Simulation summary

| Compound | System | Functional | Remark | Result |
|---|---|---|---|---|
| a single Ta adatom on Al(111) | - | transition-state theory on RPBE | the same calculation in r2SCAN+rVV10 missed its lab check on barriers; the prefactor is assumed, and may be tenfold off | jump rate per path along the easiest diffusion direction at 25 °C 1e+10 s⁻¹; jump rate per path along the easiest diffusion direction at 100 °C 4.7e+10 s⁻¹; jump rate per path along the easiest diffusion direction at 250 °C 2.9e+11 s⁻¹ |
| oxygen interstitial (O_i) in amorphous Ga-Zn oxide with Ga:Zn = 2:1 | at a site where it rests at charge 0 as a peroxide ion, with O bonded to Ga at 1.89 Å, Zn at 2.22 Å, and O bonded to Ga at 1.86 Å, Zn at 2.05 Å, Fermi level at the conduction band minimum, against ½O2 | r2SCAN meta-GGA | a learned potential made the glass; not checked against measurements, and a related check on crystals missed; a single hole may be bound too weakly; one site in one model | formation energy of the defect in the -1 charge state -0.43 eV |
| aqueous oxidation of the Si-Si bond of Si(GeH3)(SiH3)(OH)-SiH3 (a cluster model of SiGe) by peracetic acid | 3 further explicit waters, etchant at 1 mol/L, multistep oxidation | PBE0-D3(BJ)/SMD//B3LYP-D4 | this method missed its lab check | Gibbs free energy of the product complex relative to the separated reactants at 25 °C -482.3 kJ/mol |
| AlN (wurtzite), In content 8.33% of cation sites | (0001) film at +2% biaxial strain, one quasi-random Al44In4N48 cell | r2SCAN+rVV10 | - | average QTAIM atomic charge of Al 2.50 e; average QTAIM atomic charge of In 1.56 e; average QTAIM atomic charge of N -2.42 e |